monoclinic RhSnS4 (space group #12); r2SCAN+rVV10; maximum ρλ over the transport axes: 56.3 ×10⁻¹⁶ Ω m²
Sc4AsSe3 (space group Cmmm); r2SCAN meta-GGA; maximum ρλ over the transport axes: 17.6 ×10⁻¹⁶ Ω m²
triclinic Ag2Au3 (space group #2); r2SCAN meta-GGA; maximum ρλ over the transport axes: 11.4 ×10⁻¹⁶ Ω m²
rhombohedral Pt2Te3 (space group #166); r2SCAN+rVV10; maximum ρλ over the transport axes: 63.0 ×10⁻¹⁶ Ω m²
orthorhombic Mn5Rh6Al (space group #71); r2SCAN meta-GGA; maximum ρλ over the transport axes: 22.9 ×10⁻¹⁶ Ω m²
hexagonal Nb4InC2N (space group #187); r2SCAN meta-GGA; maximum ρλ over the transport axes: 31.2 ×10⁻¹⁶ Ω m²
Rh4Zn3Sn (space group R-3m); r2SCAN meta-GGA; maximum ρλ over the transport axes: 14.2 ×10⁻¹⁶ Ω m²
Nb3Mn8Al (space group Cm); r2SCAN meta-GGA; maximum ρλ over the transport axes: 73.9 ×10⁻¹⁶ Ω m²
Hf6C (space group P-31m); r2SCAN meta-GGA; maximum ρλ over the transport axes: 32.5 ×10⁻¹⁶ Ω m²
TaNi6Cu5 (space group P2/m); r2SCAN meta-GGA; maximum ρλ over the transport axes: 23.4 ×10⁻¹⁶ Ω m²
tetragonal Y3Si2 (space group #127); r2SCAN meta-GGA; maximum ρλ over the transport axes: 37.4 ×10⁻¹⁶ Ω m²; current spin polarisation P: 34 %
hexagonal Sc3CoRu2Ga3 (space group #189); r2SCAN meta-GGA; maximum ρλ over the transport axes: 23.5 ×10⁻¹⁶ Ω m²; current spin polarisation P: 12 %
monoclinic K4Tl3Cl8 (space group #12); r2SCAN+rVV10; maximum ρλ over the transport axes: 95.4 ×10⁻¹⁶ Ω m²
orthorhombic BaTaS3 (space group #62); r2SCAN meta-GGA; maximum ρλ over the transport axes: 21.6 ×10⁻¹⁶ Ω m²
α-La3Al11; r2SCAN meta-GGA; maximum ρλ over the transport axes: 28.1 ×10⁻¹⁶ Ω m²
rhombohedral YScSb2 (space group #166); r2SCAN+rVV10; maximum ρλ over the transport axes: 57.0 ×10⁻¹⁶ Ω m²